VTe (Cmcm), ε_[100] = +2.4%, uniaxial by HSE06 → calculated bandgap energy 0.23 eV
CaLaFe4Pb4 (P4/mmm) by HSE06 → calculated bandgap energy 0.00 eV
Ca3Fe2O4Cl2 (I4/mmm) by HSE06 → calculated bandgap energy 0.00 eV
Sc3CoRh2Pt6 (C2/m) by PBEsol+DMFT → calculated bandgap energy 0.00 eV
Ga4SbAs3 (P63mc) by HSE06 → calculated bandgap energy 0.90 eV; vs lab value: GaAs0.75Sb0.25 (alloy, F-43m): band gap 1.08 eV (film, 300 K, photoemission)
CsKIn2O2 (Cm) by B1WC → calculated bandgap energy 1.44 eV
CoPt2Pd (P4/mmm), ↑↑↓↓ spin order by WC → calculated bandgap energy 0.00 eV
V3FeAl2C2 (P3m1), +1% biaxial strain parallel to (0001) by SOGGA → calculated bandgap energy 0.00 eV
SnGe3 (P3m1) by LDA → calculated bandgap energy 0.00 eV
Mg5BeNiS8 (Immm) by HSE06 → calculated bandgap energy 1.09 eV
MnFe3 (Pmma) by HSE06 → calculated bandgap energy 0.00 eV
Ba2SnSe2S2 (P21/m) by vdW-DF-cx → calculated bandgap energy 1.91 eV
SrCaTi2O6 (P4/mmm) by PBEsol → calculated bandgap energy 1.83 eV
Fe5RuPd4 (Cmmm), -1% biaxial strain parallel to (100) by PBEsol+DMFT → calculated bandgap energy 0.00 eV
MgAgAlSe3 (Cm) by GLLB-SC → calculated bandgap energy 2.25 eV
Pt10SnPb (Pmmm) by HSE06 → calculated bandgap energy 0.00 eV
Na2ZnBr4 (Cmmm), +2% biaxial strain parallel to (001) by WC → calculated bandgap energy 3.14 eV
TiPdNi4 (F-43m) by HSEsol → calculated bandgap energy 0.00 eV
CrMn2Co (Fm-3m) by PBEsol+SOC (remark: doubtful) → calculated bandgap energy 0.00 eV
Ca3Fe2O5Br2 (I4/mmm), (001) in-plane biaxial strain of -4.5%, no out-of-plane cell relaxation by HSE06+D3(BJ) (remark: doubtful: the k-mesh, or the interpolation on it, may be too coarse) → calculated bandgap energy 0.00 eV
TaMoCN (R-3m) by TPSS → calculated bandgap energy 0.00 eV
GeCl2Br2 (C2/c), pressure: 1.5 GPa by GLLB-SC → calculated bandgap energy 5.36 eV
RhAg3Cu4 (P2/m), +2.4% biaxial strain in the (001) plane by PBEsol → calculated bandgap energy 0.00 eV
Cd3ZnS2Se2 (P3m1) by r2SCAN → calculated bandgap energy 1.15 eV
Mg3Pt2Cd2 (R-3m) by LDA → calculated bandgap energy 0.00 eV
Ga2Si2S5O (Cm) by HSE06 → calculated bandgap energy 2.03 eV
BaCaTi2O6 (Pmm2), -2.4% biaxial strain parallel to (100) by HSE06 → calculated bandgap energy 3.52 eV
V2B (I4/mcm), pressure: 5 GPa by r2SCAN → calculated bandgap energy 0.00 eV
GeSe2 (Fdd2), (100) in-plane biaxial strain of +2.4%, no out-of-plane cell relaxation by PBEsol → calculated bandgap energy 1.40 eV; vs lab value: unstrained GeSe2 (amorphous): optical gap 2.2 eV (optical absorption)
C5H11NO5 (Cc) by HSE06+D3 → calculated bandgap energy 7.02 eV
BaRhO3 (P63/mmc) by PBEsol → calculated bandgap energy 0.00 eV
WCr10 (C2/m) by HSE06 → calculated bandgap energy 0.00 eV